Computed values

La3AuAl3 (space group C2/m)
functional: r2SCAN meta-GGA
CIELAB lightness L*: 80
colour parameter a*: 0.00
colour coordinate b*: -1
C* (CIELAB color): 1

PdTiSb (space group F-43m)
functional: r2SCAN meta-GGA
Ti 3d electron count per atom (filled states): 2.8
occupied Ti 3d band centre relative to E_F: -2.27 eV
Pd 4d electron count per atom (filled states): 9.3
occupied Pd 4d band centre relative to E_F: -4.78 eV
Sb 5s electron count per atom (filled states): 1.6
occupied Sb 5s band centre relative to E_F: -10.80 eV

Sn4PdNi (space group P4/mmm)
functional: r2SCAN meta-GGA
reflectivity (450 nm): 61 %
reflectivity (550 nm): 65 %
reflectivity (633 nm): 68 %
reflectivity (650 nm): 68 %

Mg2Ir3Ga2 (space group R-3m)
functional: r2SCAN meta-GGA
unscreened free-carrier plasma energy ħω_p: 4.70 eV
minimum unscreened ħω_p over polarizations: 3.86 eV
first (lowest) plasmon energy: 17.42 eV
−ε′/ε″ (633 nm): 0.49
solar absorptance of an opaque sample: 36 %
light transmittance τ_v of a 10 nm layer: 28 %

Mn10ScSi2 (space group Cmcm)
functional: r2SCAN meta-GGA
formation enthalpy: -0.2 eV/atom

In4Sr3Ge2 (space group C2/m)
functional: r2SCAN meta-GGA
imaginary dielectric function ε_2 (interband only) at 3 eV: 16
imaginary dielectric function ε_2 (interband only) at 5 eV: 4.4

InAgBa2 (space group P4/mmm)
functional: r2SCAN meta-GGA
imaginary dielectric function ε_2 (interband only) at 3 eV: 6.8
imaginary dielectric function ε_2 (interband only) at 5 eV: 3.7

TiCoNi2 (space group P4/mmm)
functional: r2SCAN meta-GGA
minimum Ni–Ni interatomic distance: 2.49 Å
nearest-neighbour Ti–Co distance: 2.49 Å

C9H10N3O9Sm (space group P-1)
functional: r2SCAN+rVV10 shifted to the HSE06 gap
long-wavelength index of refraction: 1.73
electronic part of the relative permittivity (ε_el): 3.00
refractive index at 589 nm: 1.78
double refraction at long wavelengths: 0.341
Δn(589 nm): 0.393
ν_d: 22

PtPd6Ti2 (space group C2/m)
functional: r2SCAN meta-GGA
plasma frequency: 3.02 eV
RMS Fermi velocity: 2.67 ×10⁵ m/s
ρ_0λ product: 16.5 ×10⁻¹⁶ Ω m²
lowest Drude plasma frequency: 2.64 eV
maximum plasma energy ħω_p: 3.34 eV
ρλ product along the best axis: 13.7 ×10⁻¹⁶ Ω m²

GaCu4Ca (space group P-6m2)
functional: r2SCAN meta-GGA
hyperbolic window width: 0.00 eV
average interband dielectric loss factor ε″ over the 800–2500 nm band: 32

Rb3B6O10Br (space group R3m)
functional: HSE06 hybrid DFT
computed minimum direct band gap: 6.57 eV
bandgap calculated with spin–orbit coupling (SOC): 6.41 eV
computed lowest direct energy gap with spin–orbit effects: 6.42 eV

Pt6RhMn (space group P4/mmm)
functional: r2SCAN meta-GGA
Mn-site V_zz: -0.29 ×10²¹ V/m²
EFG asymmetry parameter η at the Mn site: 0.00
absolute value of eQV_zz/h at the manganese nucleus: 2.32 MHz
maximum manganese nuclear quadrupole resonance (NQR) frequency: 0.697 MHz
Rh-site V_zz: 1.87 ×10²¹ V/m²
EFG asymmetry parameter η at the Rh site: 0.00

Bi2Sn2Sr (space group P21/m)
functional: r2SCAN+rVV10
Bader partial charge averaged over Sr sites: 1.37 e
Bader partial charge averaged over Sn sites: -0.12 e
Bader partial charge averaged over Bi sites: -0.56 e

ScMg2Pd5 (space group I4/mmm)
functional: r2SCAN meta-GGA
elastic stiffness C11: 189 GPa
elastic stiffness C12: 87.9 GPa
elastic stiffness C13: 112 GPa
elastic stiffness C33: 162 GPa
elastic stiffness C44: 74.6 GPa
elastic stiffness C66: 66.6 GPa

Rb3CsCl4 (space group Pm-3m)
functional: r2SCAN + spin-orbit coupling
spin-orbit-induced spin splitting in the valence band: 0.00 meV
valence-band spin-splitting strength α_v: 0.00 eV Å
spin splitting of the conduction band: 0.00 meV
spin-splitting parameter α of the conduction band: 0.00 eV Å

Sn2AgBaS4 (space group Cmcm)
functional: r2SCAN+rVV10
imaginary dielectric function ε_2 (interband only) at 3 eV: 10
imaginary dielectric function ε_2 (interband only) at 5 eV: 8.8

TiSc2FeO6 (space group P1)
functional: r2SCAN+U
linear pressure coefficient of E_g: -15.8 meV/GPa
computed bandgap volume deformation potential α_V: 2.82 eV
computed logarithmic volume derivative of the minimum direct bandgap: 2.68 eV
fractional change in magnetic moment per fractional change in volume: 0.01
bulk modulus B: 179 GPa

pyrochlore Ru2In2O7
functional: r2SCAN meta-GGA
splitting between the top valence band and the next same-spin band: 0.28 eV

luzonite AlGa3As4 (space group P-43m)
functional: GW (G0W0 from r2SCAN)
computed band gap: 1.8 eV
experiment: Ga0.75Al0.25As (alloy, F-43m): band gap 1.81 eV (film, 300 K, direct, reflectivity)

Ac2In(SH)S4 (space group Cmc21)
functional: r2SCAN meta-GGA
In 5s electron count per atom (filled states): 0.9
occupied In 5s band center relative to the valence band maximum: -5.98 eV
In 5p electron count per atom (filled states): 1.5
Ac 6d electron count per atom (filled states): 1.7
Ac 5f electron count per atom (filled states): 0.5
occupied Ac 5f band center relative to the valence band maximum: -2.70 eV

KAgBaCl4 (space group P21/m)
functional: r2SCAN+rVV10
Bader partial charge averaged over K sites: 0.87 e
Bader partial charge averaged over Ag sites: 0.49 e
Bader partial charge averaged over Ba sites: 1.60 e
Bader partial charge averaged over Cl sites: -0.74 e

PdY6Se2S3 (space group C2/m)
functional: r2SCAN meta-GGA
computed band gap: 0.0 eV

CaMgSi (calcium magnesium silicide) (space group P21/m)
functional: r2SCAN meta-GGA
linear pressure coefficient of E_g: -24.1 meV/GPa
computed bandgap volume deformation potential α_V: 1.28 eV
computed logarithmic volume derivative of the minimum direct bandgap: 1.28 eV
bulk modulus B: 53.1 GPa